First-principles data

[PBEsol] CrFeB8 in P2/m: E_f = -0.29 eV atom⁻¹
[PW91] epsilon-CoSi (remark: doubtful: it includes the strain energy of another functional's geometry): E_f = -0.59 eV atom⁻¹; vs experiment: formation enthalpy = -0.52 eV/atom (FeSi type)